Calculated properties

Experiment gives Ga2Se3 (phase not stated) a cohesive energy of 3.37 eV per atom (heats of formation). Within r²SCAN+rVV10, orthorhombic gallium(III) selenide in Imm2 is found to have a mass per unit volume of 5.08 g/cm^3 and a cohesive energy (E_coh) of 3.52 eV/atom.

the yttrium chromium sulfide Y2Cr2S5 in R-3m was studied in r²SCAN+rVV10, where its mass per unit volume equals 3.81 g/cm^3, its ΔE vs. competing phases equals 124 meV per atom, its cohesive energy (E_coh) equals 5.13 eV/atom and its total DOS at the Fermi energy equals 0.31 per eV per atom.

S6Sb3V in P21/m was studied in r²SCAN+rVV10, where its mass per unit volume equals 4.33 g/cm^3, its ΔE vs. competing phases equals 24 meV per atom and its cohesive energy (E_coh) equals 3.71 eV/atom.

SbTe4Ti in C2/m was studied in r²SCAN+rVV10, where its mass per unit volume equals 5.95 g/cm^3, its ΔE vs. competing phases equals 62 meV per atom, its cohesive energy (E_coh) equals 3.36 eV/atom and its total DOS at the Fermi energy equals 0.14 per eV per atom.

Within r2SCAN, the barium strontium oxide Ba2Sr3O5 in P-3m1 is found to have a mass per unit volume of 5.56 g/cm^3, a ΔE vs. competing phases of 13 meV per atom and a cohesive energy (E_coh) of 5.24 eV/atom.

the calcium hafnium germanide CaHfGe2 in P21/m was studied in r2SCAN, where its mass per unit volume equals 7.31 g/cm^3, its ΔE vs. competing phases equals 168 meV per atom, its cohesive energy (E_coh) equals 4.61 eV/atom and its total DOS at the Fermi energy equals 0.45 per eV per atom.

Within r2SCAN, the magnesium arsenide Mg6As in P-1 is found to have a mass per unit volume of 2.28 g/cm^3, a ΔE vs. competing phases of 61 meV per atom, a cohesive energy (E_coh) of 2.10 eV/atom and a total DOS at the Fermi energy of 0.29 per eV per atom.

LaMnNi2 intermetallic in R-3m was studied in r2SCAN, where its mass per unit volume equals 7.01 g/cm^3, its ΔE vs. competing phases equals 28 meV per atom, its cohesive energy (E_coh) equals 4.37 eV/atom and its total DOS at the Fermi energy equals 0.56 per eV per atom.

the silver zinc aluminum oxide AgZnAlO3 in P3 was studied in r2SCAN, where its mass per unit volume equals 6.12 g/cm^3, its ΔE vs. competing phases equals 36 meV per atom, its cohesive energy (E_coh) equals 4.71 eV/atom and its total DOS at the Fermi energy equals 0.05 per eV per atom.

the hafnium titanium sulfide HfTi2S6 in P-31m was studied in rev-vdW-DF2, where its mass per unit volume equals 4.31 g/cm^3 and its ΔE vs. competing phases equals 14 meV per atom.

Within r2SCAN, FeGaInN4Y in Pmn21 is found to have a mass per unit volume of 6.08 g/cm^3, a ΔE vs. competing phases of 87 meV per atom and a cohesive energy (E_coh) of 4.78 eV/atom.

Within r2SCAN, the aluminum zirconium nitride Al2ZrN3 in P3m1 is found to have a mass per unit volume of 4.70 g/cm^3, a ΔE vs. competing phases of 34 meV per atom, a cohesive energy (E_coh) of 6.24 eV/atom and a total DOS at the Fermi energy of 0.10 per eV per atom.